r2SCAN meta-GGA predicts that hexagonal BeO (P6<sub>3</sub>mc, #186) (B4 structure, fully relaxed (pure) shear in the (0001)[1-100] system) (remark: not checked against measurements) has a shear strain (engineering) at peak stress of 28 %.

DFT (PBEsol) gives tetragonal TiBaO<sub>3</sub> (P4mm, #99) (tetragonal perovskite, shear loading on (010) toward [101] with all other stresses fully relaxed) (remark: not checked against measurements; in r2SCAN the structure is unstable, or nearly so, even before it's strained; the structure may change to another form before the highest stress; the functionals may not fail in the same way; earlier instabilities weren't tested) a shear strain (engineering) at peak stress of 15.8 %.

RPBE gives cubic AlNi (Pm-3m, #221) (sheared along [11-1] on (112), cell otherwise free to relax) (remark: not checked against measurements; in r2SCAN an instability sets in before the peak) a shear strain (engineering) at peak stress of 28 %.